At the AFQMC on cohesion (with the RPA's size correction) level, tetragonal Be$_6$SiC$_4$ [P-4m2] shows an auxiliary-field QMC cohesive energy E$_{coh}$ of 5.30 eV/atom and a fraction of the cohesive energy due to electron correlation of 28 %.

According to AFQMC on cohesion (with the RPA's size correction), monoclinic Cs$_2$HgS$_2$ [C2/m] has an auxiliary-field QMC cohesive energy E$_{coh}$ of 2.62 eV/atom and a fraction of the cohesive energy due to electron correlation of 42 %.

At the AFQMC on cohesion (with the RPA's size correction) level, alpha-B [R-3m] shows an auxiliary-field QMC cohesive energy E$_{coh}$ of 5.97 eV/atom and a fraction of the cohesive energy due to electron correlation of 27 %. In experiments on B (phase not stated), the cohesive energy is 590 kJ/mol (enthalpy of atomization).

At the AFQMC on cohesion (with the RPA's size correction) level, tetragonal CsAuBr3 perovskite [#139] shows an auxiliary-field QMC cohesive energy E$_{coh}$ of 2.71 eV/atom and a fraction of the cohesive energy due to electron correlation of 47 %.

According to AFQMC on cohesion (with the RPA's size correction), tetragonal AgBSe$_2$ [I-42d] has an auxiliary-field QMC cohesive energy E$_{coh}$ of 3.69 eV/atom and a fraction of the cohesive energy due to electron correlation of 46 %.

According to AFQMC on cohesion (with the RPA's size correction), BaAgAs [P63/mmc] has an auxiliary-field QMC cohesive energy E$_{coh}$ of 3.41 eV/atom and a fraction of the cohesive energy due to electron correlation of 50 %.

At the AFQMC on cohesion (with the RPA's size correction) level, NaCl-type LiI shows an auxiliary-field QMC cohesive energy E$_{coh}$ of 2.94 eV/atom and a fraction of the cohesive energy due to electron correlation of 31 %. In experiments on LiI (Fm-3m), the cohesive energy is 130 kcal/mol (heat of vaporization).

According to AFQMC on cohesion (with the RPA's size correction), tetragonal KBe$_4$P$_3$ [P4/mmm] has an auxiliary-field QMC cohesive energy E$_{coh}$ of 3.66 eV/atom and a fraction of the cohesive energy due to electron correlation of 37 %.

At the AFQMC on cohesion (with the RPA's size correction) level, MgAl2TeSe3 [R3m] shows an auxiliary-field QMC cohesive energy E$_{coh}$ of 3.77 eV/atom and a fraction of the cohesive energy due to electron correlation of 36 %.

At the AFQMC on cohesion (with the RPA's size correction) level, layered hexagonal MgMoN$_2$ shows an auxiliary-field QMC cohesive energy E$_{coh}$ of 5.53 eV/atom and a fraction of the cohesive energy due to electron correlation of 66 %.

At the AFQMC on cohesion (with the RPA's size correction) level, orthorhombic BeCN$_2$ [Pnma] shows an auxiliary-field QMC cohesive energy E$_{coh}$ of 5.74 eV/atom and a fraction of the cohesive energy due to electron correlation of 35 %.

According to AFQMC on cohesion (with the RPA's size correction), tetragonal ordered Cs$_2$Te$_{0.25}$Se$_{0.75}$ [I4/mmm] has an auxiliary-field QMC cohesive energy E$_{coh}$ of 2.59 eV/atom and a fraction of the cohesive energy due to electron correlation of 38 %.

At the AFQMC on cohesion (with the RPA's size correction) level, tetragonal ordered Mg$_{0.25}$Zn$_{0.75}$O [I-42m] shows an auxiliary-field QMC cohesive energy E$_{coh}$ of 4.09 eV/atom and a fraction of the cohesive energy due to electron correlation of 37 %.

At the AFQMC on cohesion (with the RPA's size correction) level, MgMo2O7 [R-3] shows an auxiliary-field QMC cohesive energy E$_{coh}$ of 5.55 eV/atom and a fraction of the cohesive energy due to electron correlation of 53 %.

At the AFQMC on cohesion (with the RPA's size correction) level, cubic Ba$_2$SrWO$_6$ [Fm-3m] shows an auxiliary-field QMC cohesive energy E$_{coh}$ of 6.05 eV/atom and a fraction of the cohesive energy due to electron correlation of 41 %.

According to AFQMC on cohesion (with the RPA's size correction), RaZrO3 [Pm-3m] has an auxiliary-field QMC cohesive energy E$_{coh}$ of 6.73 eV/atom and a fraction of the cohesive energy due to electron correlation of 34 %.